optB86b-vdW predicts that a 5-layer stack of WS2 in AbA BaB CbC BaB AbA stacking (sites lettered from the bottom, anions in capitals) (remark: not checked against measurements) has a vertical distance between the adjacent surface atomic planes of layers 1 and 2, counted from the bottom of 3.075 Å, a vertical distance between the adjacent surface atomic planes of layers 2 and 3, counted from the bottom of 3.066 Å, a vertical distance between the adjacent surface atomic planes of layers 3 and 4, counted from the bottom of 3.066 Å and a vertical distance between the adjacent surface atomic planes of layers 4 and 5, counted from the bottom of 3.075 Å. optB86b-vdW gives a 5-layer stack of BN in Ab Bc Ab Bc Ab stacking (sites lettered from the bottom, anions in capitals) (remark: not checked against measurements) a vertical distance between the adjacent surface atomic planes of layers 1 and 2, counted from the bottom of 3.258 Å, a vertical distance between the adjacent surface atomic planes of layers 2 and 3, counted from the bottom of 3.247 Å, a vertical distance between the adjacent surface atomic planes of layers 3 and 4, counted from the bottom of 3.247 Å and a vertical distance between the adjacent surface atomic planes of layers 4 and 5, counted from the bottom of 3.258 Å.